According to r2SCAN+SOC, V2Pd9Pt intermetallic (P4/mmm) has a MAE density of 0.29 MJ/m³ and a magnetocrystalline anisotropy energy of 0.16 meV per magnetic atom.